Calculated properties

With HSEsol, we obtain for a (100)-oriented AgSO4 surface (I-4, tetragonal) (t_film = 5.9 Å) (remark: doubtful: it includes the strain energy of another functional's geometry) a γ_surf of 0.17 J m-2. With DFT-HSE06, we obtain for W3Nb4 (P1, triclinic) an electronic DOS in a window of about ±0.4 eV centered on the Fermi energy of 0.688 states/eV per atom.